DFT results

At the PBEsol level, a (001) film of NiGe (about 9 Å thick, with Si for the outermost Ge) shows a mean NN distance of 2.289 Å, a thickness d from the bottommost to the topmost atom of 6.750 Å and a nearest-neighbour distance from a substitution site to the rest of the slab of 2.212 Å.
At the PBE level, a (010) slab of MgSiSb$_2$ (space group Pna2$_1$) (4.5 Å thick film) shows a mean NN distance of 2.588 Å, a film thickness (nucleus to nucleus) of 3.476 Å and a minimum nearest-neighbour distance of 2.501 Å.
According to rev-vdW-DF2, a two-dimensional crystal of GeBiSbTe4 (space group P2_1/m, No. 11) (1 layer) has a mean NN distance of 2.976 Å, a thickness d from the bottommost to the topmost atom of 11.01 Å, a unit-cell parameter a of 4.299 Å and a b of 7.458 Å.
According to r2SCAN+D3(BJ), a 2D sheet of red HgI$_2$ (thickness of 3 layers) has a mean NN distance of 2.827 Å, a thickness d from the bottommost to the topmost atom of 16.25 Å and an average interlayer distance d of 6.347 Å.
At the PBE level, a (11-20) slab of ordered Ga$_{0.5}$Al$_{0.5}$Sb (space group P3m1) (4.4 Å thick film) shows a mean NN distance of 2.642 Å, a film thickness (nucleus to nucleus) of 2.767 Å and a minimum nearest-neighbour distance of 2.635 Å.
According to PBE, a (001) slab of body-centered cubic Mo (7.9 Å thick film) has a mean NN distance of 2.659 Å, a film thickness (nucleus to nucleus) of 6.021 Å and a minimum nearest-neighbour distance of 2.635 Å.
At the PBEsol level, a (11-20) slab of AgCoO$_2$ (space group R-3m) (5.7 Å thick film) shows a mean NN distance of 1.891 Å, a film thickness (nucleus to nucleus) of 4.189 Å and a minimum nearest-neighbour distance of 1.815 Å.
At the PBEsol level, the (11-20) surface of ferroelectric LiTaO3 (space group R3c) (7.7 Å film) shows a mean NN distance of 1.904 Å, a film thickness (nucleus to nucleus) of 7.613 Å and a minimum nearest-neighbour distance of 1.794 Å.
According to r2SCAN, the (11-20) surface of In2AsSb (space group P3m1) (4.4 Å film) has a mean NN distance of 2.643 Å, a film thickness (nucleus to nucleus) of 3.091 Å and a minimum nearest-neighbour distance of 2.591 Å.
According to r2SCAN, a (101) slab of ordered Na$_2$S$_{0.5}$Se$_{0.5}$ (space group P4/mmm) (15.3 Å thick film) has a mean NN distance of 2.835 Å, a film thickness (nucleus to nucleus) of 13.26 Å and a minimum nearest-neighbour distance of 2.786 Å.
According to r2SCAN, a (010) slab of TiSi (space group Cmmm) (6.2 Å thick film) has a mean NN distance of 2.639 Å, a film thickness (nucleus to nucleus) of 4.146 Å and a minimum nearest-neighbour distance of 2.638 Å.
According to PBEsol, a (100) slab of MgHgZnTe$_3$ (space group Imm2) (6.7 Å thick film) has a mean NN distance of 2.688 Å, a film thickness (nucleus to nucleus) of 5.085 Å and a minimum nearest-neighbour distance of 2.596 Å.
At the PBE level, a (11-20) slab of hcp Ir (space group P6$_3$/mmc) (4.1 Å thick film) shows a mean NN distance of 2.515 Å, a film thickness (nucleus to nucleus) of 2.504 Å and a minimum nearest-neighbour distance of 2.504 Å.
According to PBE, a (0001) slab of Fe$_2$S$_3$ (space group R-3c) (9.3 Å thick film) (remark: doubtful) has a mean NN distance of 2.170 Å, a film thickness (nucleus to nucleus) of 8.495 Å and a minimum nearest-neighbour distance of 2.079 Å.
At the PBE level, a (11-20) slab of NiAs$_2$O$_6$ (space group P-31m) (9.7 Å thick film) shows a mean NN distance of 1.832 Å, a film thickness (nucleus to nucleus) of 9.369 Å and a minimum nearest-neighbour distance of 1.740 Å.
According to PBE, a (11-20) slab of ordered Mg$_{0.5}$Zn$_{0.5}$O (space group P3m1) (6.6 Å thick film) has a mean NN distance of 1.928 Å, a film thickness (nucleus to nucleus) of 5.036 Å and a minimum nearest-neighbour distance of 1.888 Å.
According to PBEsol, the (110) surface of zinc-blende GaSb (space group F-43m) (8.6 Å film) has a mean NN distance of 2.638 Å, a film thickness (nucleus to nucleus) of 7.077 Å and a minimum nearest-neighbour distance of 2.626 Å.
At the PBE level, a (11-20) slab of ordered Cd$_{0.5}$Zn$_{0.5}$Se (space group R3m) (4.2 Å thick film) shows a mean NN distance of 2.454 Å, a film thickness (nucleus to nucleus) of 2.712 Å and a minimum nearest-neighbour distance of 2.396 Å.
According to PBEsol, a (001) slab of WMo$_2$ (space group I4/mmm) (14.1 Å thick film) has a mean NN distance of 2.671 Å, a film thickness (nucleus to nucleus) of 12.28 Å and a minimum nearest-neighbour distance of 2.623 Å.
At the PBEsol level, a (010) slab of ordered PtGe$_{0.5}$Si$_{0.5}$ (space group Pmc2$_1$) (6.0 Å thick film) shows a mean NN distance of 2.366 Å, a film thickness (nucleus to nucleus) of 4.471 Å and a minimum nearest-neighbour distance of 2.315 Å.
At the PBE level, a (010) slab of HfSn$_3$O$_8$ (space group Cmmm) (10.3 Å thick film) shows a mean NN distance of 2.038 Å, a film thickness (nucleus to nucleus) of 9.568 Å and a minimum nearest-neighbour distance of 1.964 Å.
At the PBE level, a (110) slab of 3C-AlN (6.2 Å thick film) shows a mean NN distance of 1.838 Å, a film thickness (nucleus to nucleus) of 4.664 Å and a minimum nearest-neighbour distance of 1.800 Å.
According to PBEsol, a (10-10) slab of ScIn$_2$Al$_3$N$_6$ (space group P31m) (4.9 Å thick film) has a mean NN distance of 1.894 Å, a film thickness (nucleus to nucleus) of 3.398 Å and a minimum nearest-neighbour distance of 1.803 Å.
According to PBEsol, a (10-11) slab of corundum-type Ti$_2$O$_3$ (8.3 Å thick film) has a mean NN distance of 1.903 Å, a film thickness (nucleus to nucleus) of 7.723 Å and a minimum nearest-neighbour distance of 1.822 Å.